DFT results

formula  space group  case  functional  remark  result  experimental value
BiPt40Fe15  P1  -  r²SCAN  -  E_form -0.2 eV atom⁻¹  -
V3ZnO7  Pnma  ion: Zn, by: vacancy, directions: 1  a search for hops corrected in HSE06 (with a learned potential, which alone relaxed some or all structures)  -  V_Zn hopping barrier E_mig for the easiest percolating pathway at the HSE06 level 1.88 eV  -
Mg2CdSe3  Cc  (010) surface  r2SCAN+rVV10  -  ionisation energy 6.5 eV  -
Ra3Sb2O  Cmcm  -  r2SCAN+rVV10  -  mean atomic volume 37 Å3/atom  -
(112)-oriented ZrAl3-type InPd3 surface  I4/mmm  -  r²SCAN  -  surface energy γ 1.5 J/m^2  -
KSr4(BO3)3  Ama2  (110) surface  r²SCAN  -  ionisation energy 3.4 eV  -
Zn2HgSe2S  Cmc21  -  r2SCAN+rVV10  -  mean atomic volume 23 Å3/atom  -
(211)-oriented brownmillerite dicalcium aluminate surface  -  -  r²SCAN  -  surface energy γ 1.6 J/m^2  -
TaRu5Si4  P4/mmm  -  r²SCAN  -  K0 277 GPa  -
La3BeScS7  P63  (11-20) surface  the study of adsorption in HSE06+D4 (starting from r2SCAN's structures)  -  CO adsorption energy (HSE06+D4) -0.57 eV  -
zinc aluminum telluride  I-4  -  the study of doping limits (r2SCAN, against HSE06's band edges)  -  p-type pinning level E_pin − E_VBM 0.53 eV; n-type doping limit below the CBM 0.642 eV  -
Cu2KS3  P21/c  -  r²SCAN  -  mean atomic volume 23 Å3/atom  -
CdC4N2H10Cl4F6  C2/c  -  r2SCAN+rVV10  -  calculated density 2.34 g/cm^3; signed distance to the hull of all other phases (positive above) 91 meV/atom; atomisation energy per atom 3.81 eV atom⁻¹  -
(311)-oriented W2Sc surface  Fd-3m  -  r²SCAN  -  vacuum work function 3.8 eV  -
MnLiI4  P21/c  -  r2SCAN+rVV10  -  magnetic moment 0.0 μB per atom  -
10H-silicon carbide  P3m1  point defect Mg_i  r2SCAN, against HSE06's band edges  -  position of the defect's donor level below E_CBM 0.15 eV; deepest defect energy level (above the VBM or below the CBM, whichever is closer) 0.31 eV  -
TaZrN3  Pnma  point defect In_Zr  the study of a defect (r2SCAN, against HSE06's band edges)  -  E_f(defect) at EF = (EV + EC)/2 for the most favorable chemical potentials 3.19 eV  -
(20-1)-oriented SnGa4O8 surface  C2/m  -  the study of adsorption in HSE06 (starting from r2SCAN's structures)  -  E_ads of OH (HSE06) 1.78 eV  -
scandium difluoride  Fm-3m  spin-restricted  r²SCAN  -  E_form -3.5 eV atom⁻¹  -
Ag2CuPO4  P1  -  HSE06  -  magnetic moment 0.0 μB per atom  -
SnTe3  P4/mmm  (114) surface  r2SCAN+rVV10  -  vacuum work function 4.7 eV  -
FeBa2O4  P21/c  -  r²SCAN  -  Wulff shape elongation 1.1; flatness of the Wulff construction 1.11; largest {hkl} Wulff area fraction 22 %; average surface energy γ_avg of the Wulff particle 0.70 J/m^2; energy of formation for a particle 5 nanometres in size -2.346 eV atom⁻¹; sphericity (Wulff construction) 0.92  -
silver gallium telluride  P-4m2  -  r2SCAN+rVV10  -  E_form -0.3 eV atom⁻¹  AgGaTe2 (I-42d): formation enthalpy = -140.2 kJ/mol, or -0.3633 eV/atom
B2 ZnAu  Pm-3m  neutral point defect V_Zn  r2SCAN with the RPA's correction  -  RPA-corrected zinc vacancy formation energy 0.94 eV  -
AlYSe3  Cmc21  -  rev-vdW-DF2  -  magnetic moment 0.0 μB per atom  -
Li3LaPd2  P6/mmm  (10-11) surface  r²SCAN  -  vacuum work function 2.6 eV  -
(001)-oriented Hg3Hf5 surface  I4/mcm  -  r²SCAN  -  surface energy γ 1.6 J/m^2  -
Ga2Ca3Si3O12  Ia-3d  -  HSE06  -  theoretical VBM–CBM gap 6.5 eV  -
hexavanadium tridecaoxide  C2/m  -  HSE06  -  calculated density 3.95 g/cm^3; signed distance to the hull of all other phases (positive above) 30 meV/atom  density = 3.91 g/cm³
Gd2Te4O11  C2/c  -  HSE06  -  theoretical minimum direct band gap 4.77 eV  -
Ga24Zn23CdO24N24  Cm  -  r²SCAN  -  calculated density 5.89 g/cm^3; signed distance to the hull of all other phases (positive above) 84 meV/atom; atomisation energy per atom 4.05 eV atom⁻¹  -
CsNdS2  P63/mmc  -  r²SCAN  4f levels left out  theoretical VBM–CBM gap 2.6 eV  -